Calculated properties

r²SCAN gives trigonal Li₂BiGaO₄ [P3̄m1] a computed smallest direct gap of 2.590 eV. GGA-PBE predicts that monoclinic ordered Ge₀.₁₂₅Si₀.₈₇₅ [Cm] has a computed smallest direct gap of 0.679 eV.